Simulation summary

| crystal | symmetry | case | theory | mean density of states in a window of roughly ±0.4 eV centred on EF [states/eV per atom] |
|---|---|---|---|---|
| trigonal Pt₃SSe₅ | P3m1, no. 156 | - | r2SCAN | 0.194 |
| Ti3TaAl8 | Imm2 | neutral Ti vacancy (site 2 of 3), 24-atom cell | MS2 | 0.423 |
| Ca6Cu3Al19Sn2 | P2 | far pair | AM05 | 0.290 |
| rhombohedral NbHfCN | R3m, no. 160 | biaxially strained by +1.5% in the (0001) plane | PBE | 0.327 |